Simulation summary

Task: estimate the r2SCAN meta-GGA result for Nb2Ni3Cu in P63/mmc, No. 194.
Answer: average Bader volume of Nb 14.5 Å^3, average Bader volume of Ni 12.3 Å^3 and average Bader volume of Cu 11.9 Å^3

Q: What does r2SCAN meta-GGA give for Ba2Pd2Ga3 in C2/m, No. 12?
A: The elastic stiffness constant C11 is 91.1 GPa, the elastic stiffness constant C12 is 46.5 GPa, the elastic stiffness constant C13 is 29.9 GPa, the elastic stiffness constant C22 is 100 GPa, the elastic stiffness constant C23 is 53.3 GPa and the elastic stiffness constant C33 is 92.4 GPa.

Q: What does r2SCAN meta-GGA give for V4MnIr5 in P4/mmm?
A: The elastic stiffness constant C11 is 460 GPa, the elastic stiffness constant C12 is 111 GPa, the elastic stiffness constant C13 is 211 GPa, the elastic stiffness constant C33 is 405 GPa, the elastic stiffness constant C44 is 153 GPa and the elastic stiffness constant C66 is 77.2 GPa.

Task: estimate the r2SCAN meta-GGA result for LaMg2Au2Ge2 in R-3m, No. 166.
Answer: average interband ε₂ between 800 and 2500 nm 14

Task: estimate the r2SCAN meta-GGA result for TaV2B6 in P6/mmm, No. 191.
Answer: real permittivity ε′ at 633 nm -8.6 and imaginary dielectric function ε_2(633 nm) 18

Task: estimate the r2SCAN+rVV10 result for Ag4BrCl2F in Pmn21, No. 31.
Answer: F 2p orbital occupancy per atom 5.7 and mean energy of the filled fluorine 2p states measured from the valence band edge -3.58 eV

Q: What does r2SCAN+rVV10 give for CsTlPaBr6 in P-31c?
A: The formation energy from the elements is -1.61 eV atom⁻¹.

Task: estimate the r2SCAN shifted to the HSE06 gap with spin–orbit coupling result for La4O4ICl3 in P4mm, No. 99.
Answer: direct-transition absorption onset at α = 1 × 10⁴ cm⁻¹ 5.04 eV, calculated absorption onset energy minus bandgap 0.51 eV, direct-transition absorption onset at α = 10 × 10⁴ cm⁻¹ 5.81 eV, direct absorption coefficient at 589 nm 0.00 per μm and theoretical maximum power conversion efficiency of a 0.5 μm thick solar cell from direct absorption 0.0 %